Relaxed structures from a DFT study of these cases:
- interstitial He in TiSi2 (Cmcm)
- a neutral Si vacancy in TiSi2 (Cmcm); the lowest of the inequivalent Si sites
- He trapped at a vacancy of Si in TiSi2 (Cmcm); the lowest of the inequivalent Si sites
- a neutral Ti vacancy in TiSi2 (Cmcm)
- He trapped at a vacancy of Ti in TiSi2 (Cmcm)
- He migration by the interstitial mechanism in TiSi2 (Cmcm)

They can include metastable forms, forms that only their symmetry keeps from distorting, and reference structures, such as a clean host or a free molecule. Many lattices were held, and may come from another functional. Learned potentials proposed many of the starting structures, and made any amorphous part.

A supercell (1 He, 80 Si and 40 Ti atoms), relaxed in r2SCAN:
121
Lattice="-8.8213 6.7651 -7.1319 -8.8213 6.7651 7.1319 8.8213 6.7651 -7.1319" pbc="T T T"
Si -1.77 12.746 -11.588
Si -5.293 10.129 -9.813
Si -1.769 10.139 -9.803
Si 1.752 10.151 -9.792
Ti -3.525 12.12 -9.814
Ti -0.009 12.137 -9.799
Si -5.293 14.306 -9.797
Si -1.772 14.319 -9.803
Si -5.293 12.648 -8.066
Si -5.293 16.981 -8.11
Ti -5.293 8.154 -8.029
Ti -1.76 8.156 -8.026
Ti 1.768 8.162 -8.025
Ti 5.289 8.162 -8.025
Si -7.058 10.133 -8.027
Si -3.529 10.134 -8.028
Si -0.005 10.149 -8.018
Si 3.528 10.152 -8.017
Si -1.769 12.742 -8.021
Ti -7.062 14.924 -8.031
Ti -3.524 14.924 -8.032
Si -7.06 7.552 -6.24
Si -3.526 7.552 -6.24
Si 0.007 7.558 -6.24
Si 3.528 7.554 -6.24
Si 7.05 7.558 -6.24
Si -8.82 10.13 -6.24
Si -5.293 10.112 -6.24
Si -1.767 10.131 -6.24
Si 1.763 10.144 -6.24
Ti -7.066 12.093 -6.24
Ti -3.521 12.094 -6.24
Ti -0.005 12.129 -6.24
Si -5.295 14.062 -6.239
Si -8.814 14.317 -6.24
Si -1.772 14.318 -6.24
He -5.292 16.04 -6.241
Si -7.146 16.974 -6.24
Ti -8.84 18.916 -6.24
Si -7.062 5.978 -4.452
Si -3.524 5.978 -4.453
Si 0.005 5.982 -4.455
Si 3.528 5.977 -4.459
Ti -8.826 8.156 -4.454
Ti -5.293 8.154 -4.451
Ti -1.76 8.156 -4.455
Ti 1.767 8.162 -4.455
Ti 5.289 8.162 -4.455
Si -10.582 10.149 -4.462
Si -7.058 10.133 -4.452
Si -3.529 10.133 -4.452
Si -0.005 10.149 -4.462
Si 3.528 10.152 -4.463
Si -8.817 12.742 -4.458
Si -1.769 12.742 -4.458
Ti -10.582 14.927 -4.459
Si -5.293 12.646 -4.414
Ti -7.062 14.924 -4.449
Ti -3.525 14.924 -4.448
Si -8.834 16.924 -4.444
Si -5.293 16.98 -4.371
Si -3.517 3.386 -2.66
Si 0.004 3.374 -2.671
Ti -5.293 5.386 -2.654
Ti -1.756 5.372 -2.667
Ti 1.76 5.355 -2.683
Si -7.063 7.555 -2.669
Si -3.524 7.554 -2.669
Si 0.007 7.554 -2.671
Si -8.817 10.139 -2.677
Si -5.293 10.129 -2.666
Si -1.769 10.139 -2.677
Si -12.338 10.152 -2.688
Si 1.752 10.152 -2.688
Ti -10.577 12.138 -2.681
Ti -7.062 12.119 -2.665
Ti -3.524 12.12 -2.665
Ti -0.009 12.137 -2.681
Ti -14.114 12.152 -2.694
Si -12.345 14.32 -2.679
Si -8.814 14.32 -2.677
Si -5.293 14.305 -2.684
Si -1.772 14.319 -2.677
Ti -0.005 1.391 -0.894
Si -1.76 3.384 -0.886
Si -7.065 5.978 -0.886
Si -3.522 5.978 -0.885
Si 0.004 5.976 -0.89
Ti -8.826 8.162 -0.889
Ti -5.293 8.156 -0.888
Ti -1.761 8.162 -0.889
Si -7.057 10.146 -0.888
Si -3.529 10.146 -0.888
Si -10.573 10.159 -0.904
Si -0.013 10.159 -0.904
Si -15.884 12.743 -0.896
Si -12.345 12.743 -0.896
Si -8.816 12.747 -0.893
Si -5.293 12.742 -0.889
Si -1.77 12.746 -0.892
Si -3.528 3.379 0.892
Ti -5.293 5.37 0.892
Ti -1.76 5.364 0.892
Si -7.061 7.557 0.892
Si -3.525 7.557 0.892
Si -8.815 10.145 0.892
Si -5.293 10.141 0.892
Si -1.771 10.145 0.892
Si -12.26 10.21 0.892
Ti -7.054 12.132 0.892
Ti -3.532 12.132 0.892
Ti -14.115 12.158 0.892
Ti -10.567 12.151 0.892
Si -7.065 5.978 2.67
Si -3.522 5.978 2.67
Ti -8.826 8.162 2.673
Ti -5.293 8.156 2.672
Si -7.057 10.146 2.672
Si -3.529 10.146 2.672
Si -10.573 10.159 2.688
Si -7.063 7.555 4.453

A supercell (1 He, 79 Si and 40 Ti atoms), relaxed in r2SCAN:
120
Lattice="-8.8213 6.7651 -7.1319 -8.8213 6.7651 7.1319 8.8213 6.7651 -7.1319" pbc="T T T"
Si -1.71 12.751 -11.59
Si -5.296 10.14 -9.802
Si -1.771 10.149 -9.802
Si 1.762 10.166 -9.806
Ti -3.527 12.134 -9.816
Si -5.297 14.316 -9.807
Si -1.771 14.321 -9.799
Ti -0.042 12.138 -9.748
Ti -5.306 8.16 -8.021
Ti -1.764 8.16 -8.024
Ti 1.762 8.164 -8.024
Ti 5.288 8.16 -8.024
Si -7.059 10.146 -8.016
Si -3.536 10.151 -8.022
Si -0.005 10.156 -8.021
Si 3.53 10.156 -8.02
Si -5.297 12.74 -8.024
Si -1.781 12.738 -8.015
Ti -7.059 14.929 -8.024
Ti -3.533 14.925 -8.024
Si -5.292 16.921 -8.027
Ti -8.864 18.903 -6.3
Si -3.526 7.555 -6.248
Si 0 7.551 -6.24
Si 3.524 7.551 -6.24
Si 7.05 7.556 -6.248
Si -8.818 10.134 -6.238
Si -5.301 10.134 -6.237
Si -1.767 10.145 -6.238
Si 1.762 10.147 -6.241
Ti -7.059 12.139 -6.24
Ti -3.535 12.137 -6.238
Ti -0.001 12.136 -6.239
Si -8.822 14.321 -6.242
Si -5.297 14.321 -6.242
Si -1.766 14.321 -6.243
Si -7.059 16.932 -6.241
Si -7.059 7.387 -6.136
He -7.082 5.431 -4.455
Si -3.588 5.986 -4.458
Si -0.004 5.977 -4.458
Si 3.528 5.977 -4.458
Ti -8.852 8.175 -4.458
Ti -5.267 8.173 -4.458
Ti -1.771 8.162 -4.458
Ti 1.762 8.16 -4.458
Ti 5.295 8.162 -4.458
Si -7.059 10.13 -4.458
Si -10.588 10.155 -4.458
Si -3.53 10.155 -4.458
Si 0 10.154 -4.458
Si 3.524 10.154 -4.458
Si -8.82 12.74 -4.458
Si -5.299 12.74 -4.458
Si -1.767 12.745 -4.458
Ti -10.586 14.928 -4.458
Ti -7.059 14.919 -4.458
Ti -3.533 14.929 -4.458
Si -8.823 16.941 -4.458
Si -5.297 16.945 -4.458
Si -7.059 7.389 -2.778
Si -3.527 3.384 -2.67
Si -0.002 3.375 -2.67
Ti -1.77 5.369 -2.684
Ti 1.762 5.366 -2.675
Si -3.526 7.555 -2.667
Si -0.001 7.551 -2.676
Si -12.351 10.145 -2.678
Si -8.817 10.134 -2.678
Si -5.301 10.134 -2.678
Si -1.767 10.145 -2.678
Si 1.762 10.148 -2.675
Ti -14.118 12.136 -2.677
Ti -10.583 12.137 -2.678
Ti -7.059 12.139 -2.675
Ti -3.535 12.137 -2.678
Ti -0.001 12.136 -2.677
Si -12.353 14.321 -2.672
Si -8.822 14.321 -2.674
Si -5.297 14.321 -2.674
Si -1.765 14.321 -2.673
Ti -5.253 5.373 -2.615
Ti 0.008 1.395 -0.889
Si -1.762 3.386 -0.89
Si -7.059 5.996 -0.905
Si -3.516 5.972 -0.882
Si 0 5.975 -0.892
Ti -8.813 8.16 -0.895
Ti -5.305 8.16 -0.894
Ti -1.764 8.16 -0.892
Si -7.059 10.147 -0.9
Si -10.583 10.151 -0.893
Si -3.536 10.151 -0.893
Si -0.005 10.156 -0.895
Si -12.338 12.737 -0.901
Si -8.821 12.74 -0.891
Si -5.297 12.74 -0.891
Si -1.781 12.738 -0.901
Si -15.881 12.761 -0.879
Ti -14.075 12.139 0.832
Si -3.53 3.38 0.894
Ti -5.296 5.371 0.893
Ti -1.762 5.372 0.895
Si -7.059 7.556 0.892
Si -3.532 7.556 0.889
Si -12.348 10.149 0.886
Si -8.823 10.14 0.887
Si -5.296 10.14 0.887
Si -1.771 10.149 0.886
Ti -10.591 12.134 0.9
Ti -7.059 12.131 0.892
Ti -3.527 12.134 0.9
Si -7.059 5.984 2.674
Si -3.53 5.979 2.674
Ti -8.822 8.158 2.674
Ti -5.296 8.158 2.674
Si -10.585 10.151 2.674
Si -7.059 10.151 2.674
Si -3.534 10.151 2.674
Si -7.06 7.556 4.456

A supercell (1 He, 80 Si and 39 Ti atoms), relaxed in r2SCAN:
120
Lattice="-8.8213 6.7651 -7.1319 -8.8213 6.7651 7.1319 8.8213 6.7651 -7.1319" pbc="T T T"
Si -1.756 12.746 -11.591
Si -5.292 10.139 -9.806
Si -1.761 10.142 -9.806
Si 1.779 10.179 -9.806
Ti -3.525 12.13 -9.805
Ti 0.014 12.131 -9.806
Si -5.292 14.31 -9.806
Si -1.761 14.319 -9.806
Ti -5.292 8.154 -8.008
Ti -1.767 8.159 -8.022
Ti 1.769 8.167 -8.023
Ti 5.29 8.167 -8.023
Si -7.054 10.149 -8.017
Si -3.53 10.149 -8.017
Si -0.003 10.15 -8.026
Si 3.53 10.216 -8.047
Si -5.292 12.741 -8.018
Si -1.756 12.746 -8.02
Ti -7.056 14.923 -8.027
Ti -3.528 14.923 -8.027
Si -5.292 16.907 -8.021
Si -7.068 7.513 -6.218
Si -3.516 7.513 -6.218
Si 0.001 7.559 -6.243
Si 3.529 7.567 -6.242
Si 7.057 7.559 -6.243
Si -8.823 10.143 -6.24
Si -5.292 10.137 -6.227
Si -1.761 10.143 -6.24
Si 1.768 10.14 -6.236
Ti -7.056 12.138 -6.239
Ti -3.528 12.138 -6.239
Ti 0.002 12.142 -6.239
Si -8.821 14.324 -6.237
Si -5.292 14.332 -6.238
Si -1.764 14.324 -6.237
Si -7.053 16.905 -6.244
Ti -8.82 18.908 -6.241
Si -0.006 5.981 -4.46
Si 3.529 5.976 -4.461
Ti -8.832 8.17 -4.451
Ti -5.292 8.163 -4.472
Ti -1.751 8.17 -4.451
Ti 1.766 8.157 -4.453
Ti 5.293 8.157 -4.453
Si -10.587 10.149 -4.462
Si -7.061 10.15 -4.451
Si -3.523 10.15 -4.451
Si 0.003 10.15 -4.463
Si 3.529 10.142 -4.459
Si -8.823 12.744 -4.455
Si -5.292 12.743 -4.46
Si -1.761 12.744 -4.455
Ti -10.589 14.924 -4.458
Ti -7.053 14.932 -4.457
Ti -3.532 14.932 -4.457
Si -8.825 16.915 -4.454
Si -6.99 5.914 -4.426
Si -3.595 5.913 -4.426
Si -5.292 16.98 -4.433
Si -3.541 3.414 -2.674
Si -0.001 3.376 -2.674
He -5.292 5.448 -2.674
Ti -1.777 5.366 -2.674
Ti 1.762 5.364 -2.673
Si -7.041 7.495 -2.674
Si -3.543 7.496 -2.675
Si -0.002 7.554 -2.674
Si -12.347 10.144 -2.674
Si -8.822 10.149 -2.674
Si -5.292 10.139 -2.674
Si -1.762 10.149 -2.674
Si 1.763 10.144 -2.674
Ti -14.114 12.129 -2.674
Ti -10.583 12.138 -2.674
Ti -7.055 12.141 -2.674
Ti -3.528 12.142 -2.675
Ti -0.001 12.138 -2.674
Si -12.354 14.325 -2.674
Si -8.818 14.335 -2.674
Si -5.292 14.314 -2.674
Si -1.766 14.335 -2.674
Ti 0.004 1.394 -0.89
Si -1.759 3.385 -0.894
Si -6.99 5.914 -0.922
Si -3.593 5.914 -0.922
Si -0.007 5.981 -0.888
Ti -8.833 8.17 -0.897
Ti -5.291 8.163 -0.877
Ti -1.752 8.17 -0.897
Si -10.587 10.15 -0.885
Si -7.06 10.149 -0.897
Si 0.003 10.15 -0.885
Si -3.523 10.15 -0.897
Si -15.881 12.747 -0.897
Si -12.345 12.747 -0.897
Si -8.823 12.744 -0.893
Si -5.291 12.743 -0.888
Si -1.762 12.745 -0.893
Si -3.531 3.374 0.896
Ti -5.292 5.364 0.905
Ti -1.765 5.377 0.894
Si -7.067 7.514 0.869
Si -3.516 7.513 0.87
Si -12.352 10.14 0.888
Si -8.823 10.143 0.892
Si -5.292 10.136 0.879
Si -1.761 10.143 0.893
Ti -14.113 12.129 0.879
Ti -10.586 12.142 0.891
Ti -7.056 12.138 0.891
Ti -3.528 12.138 0.892
Si -7.06 5.983 2.681
Si -3.524 5.982 2.681
Ti -8.816 8.159 2.673
Ti -5.292 8.154 2.661
Si -10.58 10.15 2.678
Si -7.054 10.149 2.669
Si -3.53 10.149 2.67
Si -7.052 7.56 4.458
